At the r2SCAN level, ZrMo2Ga4 (No. 139) shows a D_calc of 8.290 g/cc, a mean nearest-neighbour distance of 2.613 Å, a cell length a of 6.500 Å, a lattice parameter c of 5.330 Å and a mean nearest-neighbour (NN) distance of molybdenum for a coordination number of 10 of 2.696 Å.
At the r2SCAN level, Ta3TiMo5 (Cm) shows a D_calc of 12.03 g/cc, a mean nearest-neighbour distance of 2.710 Å, a cell length a of 9.609 Å, a b of 4.554 Å, a lattice parameter c of 8.275 Å and a β (conventional cell) of 125.3 deg.
According to HSE06, K3Ba6Bi2SbO3 (No. 12) has a D_calc of 5.432 g/cc, a mean nearest-neighbour distance of 2.902 Å, a cell length a of 13.10 Å, a b of 7.656 Å, a lattice parameter c of 9.321 Å and a β (conventional cell) of 91.03 deg.
According to PBEsol, Co3Si (No. 139) has a D_calc of 8.145 g/cc, a mean nearest-neighbour distance of 2.385 Å and a mean nearest-neighbour (NN) distance of cobalt for a coordination number of 8 of 2.385 Å.
At the r2SCAN level, Pt5Cu7 (No. 65) shows a D_calc of 14.79 g/cc, a mean nearest-neighbour distance of 2.590 Å, a cell length a of 5.315 Å, a b of 15.99 Å, a lattice parameter c of 3.752 Å and a mean nearest-neighbour (NN) distance of platinum for a coordination number of 12 of 2.681 Å.
According to r2SCAN, Sc8Ag4ZnCd3 (No. 42) has a D_calc of 6.038 g/cc, a mean nearest-neighbour distance of 2.952 Å, a cell length a of 6.907 Å, a b of 9.769 Å, a lattice parameter c of 19.46 Å and a mean nearest-neighbour (NN) distance of zinc for a coordination number of 14 of 3.185 Å.
At the r2SCAN level, VMoF6 (No. 123) shows a D_calc of 3.423 g/cc.
According to rev-vdW-DF2, ScSbS3 (C2/m) has a D_calc of 4.053 g/cc, a mean nearest-neighbour distance of 2.562 Å, a cell length a of 13.32 Å, a b of 3.601 Å, a lattice parameter c of 8.990 Å and a β (conventional cell) of 91.90 deg.
At the r2SCAN level, Ag4Pt5 (No. 139) shows a D_calc of 16.18 g/cc, a mean nearest-neighbour distance of 2.764 Å, a cell length a of 8.430 Å, a lattice parameter c of 4.065 Å and a mean nearest-neighbour (NN) distance of silver for a coordination number of 12 of 2.840 Å.
According to PBEsol, Cs4LiAg3Ti2Te8 (No. 5) has a D_calc of 5.258 g/cc, a mean nearest-neighbour distance of 2.916 Å, a cell length a of 12.86 Å, a b of 13.06 Å, a lattice parameter c of 8.107 Å and a β (conventional cell) of 113.4 deg.
According to PBEsol, CoNiAg14 (No. 65) has a D_calc of 10.63 g/cc, a mean nearest-neighbour distance of 2.779 Å, a cell length a of 5.679 Å, a b of 15.76 Å, a lattice parameter c of 5.684 Å and a mean nearest-neighbour (NN) distance of nickel for a coordination number of 12 of 2.785 Å.
According to r2SCAN, NbCo8 (No. 71) has a D_calc of 9.083 g/cc, a mean nearest-neighbour distance of 2.429 Å and a mean nearest-neighbour (NN) distance of niobium for a coordination number of 12 of 2.592 Å.
At the r2SCAN level, Ni3Al3Ga (No. 166) shows a D_calc of 5.911 g/cc, a mean nearest-neighbour distance of 2.459 Å, a cell length a of 8.030 Å, a lattice parameter c of 4.931 Å and a mean nearest-neighbour (NN) distance of aluminum for a coordination number of 6 of 2.461 Å.
According to r2SCAN, YbPd2Pt (P4/mmm) has a D_calc of 14.26 g/cc.
According to r2SCAN, Fe2CoNi5 (No. 65) has a D_calc of 8.875 g/cc, a mean nearest-neighbour distance of 2.467 Å, a cell length a of 6.986 Å, a b of 7.103 Å, a lattice parameter c of 3.500 Å and a mean nearest-neighbour (NN) distance of cobalt for a coordination number of 12 of 2.484 Å.
According to r2SCAN, Ag3AuC4N4S4 (No. 1) has a D_calc of 4.249 g/cc, a mean nearest-neighbour distance of 1.514 Å, a cell length a of 5.967 Å, a b of 6.036 Å, a lattice parameter c of 8.221 Å and an average Ag nearest-neighbor distance of 2.101 Å.
At the r2SCAN level, ZrTa5Ir2 (No. 115) shows a D_calc of 16.47 g/cc, a mean nearest-neighbour distance of 2.657 Å, a cell length a of 5.184 Å, a lattice parameter c of 5.179 Å, a mean nearest-neighbour (NN) distance of zirconium for a coordination number of 14 of 3.016 Å and a mean nearest-neighbour (NN) distance of tantalum for a coordination number of 14 of 3.010 Å.
According to r2SCAN, Mo3W3Al8 (No. 38) has a D_calc of 8.228 g/cc, a mean nearest-neighbour distance of 2.689 Å, a cell length a of 4.535 Å, a b of 4.536 Å, a lattice parameter c of 20.70 Å and a mean nearest-neighbour (NN) distance of tungsten for a coordination number of 14 of 2.878 Å.
At the PBEsol level, V4CoOs3 (Im-3m) shows a D_calc of 13.27 g/cc, a mean nearest-neighbour distance of 2.568 Å, a cell length a of 5.930 Å, a mean nearest-neighbour (NN) distance of cobalt for a coordination number of 8 of 2.568 Å and a mean nearest-neighbour (NN) distance of osmium for a coordination number of 8 of 2.568 Å.
According to r2SCAN, Sr4Ir2NiPtGa8 (No. 8) has a D_calc of 7.579 g/cc, a mean nearest-neighbour distance of 2.640 Å, a cell length a of 8.309 Å, a b of 14.51 Å, a lattice parameter c of 5.997 Å and a β (conventional cell) of 110.4 deg.
According to r2SCAN, Sr2Al3 (No. 63) has a D_calc of 2.863 g/cc, a mean nearest-neighbour distance of 2.971 Å, a cell length a of 4.519 Å, a b of 28.64 Å, a lattice parameter c of 4.591 Å and a mean nearest-neighbour (NN) distance of aluminum for a coordination number of 2 of 2.670 Å.
At the HSE06+D3 level, BiSbSeTe2 (P2/m) shows a D_calc of 7.002 g/cc, a mean nearest-neighbour distance of 2.985 Å, a cell length a of 7.344 Å, a b of 4.231 Å, a lattice parameter c of 10.45 Å and a β (conventional cell) of 103.6 deg.
According to PBEsol, Ba2SeS3 (No. 1) has a D_calc of 4.261 g/cc, a mean nearest-neighbour distance of 2.505 Å, a cell length a of 4.746 Å, a b of 5.148 Å, a lattice parameter c of 8.332 Å and an average S nearest-neighbor distance of 2.170 Å.
At the PBEsol level, Bi2S3 (P31c) shows a D_calc of 6.899 g/cc, a mean nearest-neighbour distance of 2.593 Å, a cell length a of 9.032 Å, a lattice parameter c of 7.006 Å and a mean nearest-neighbour (NN) distance of sulfur for a coordination number of 3 of 2.748 Å. Experimentally, Bi2S3 (orthorhombic, Pnma) has a density of 6.81 g/cm³.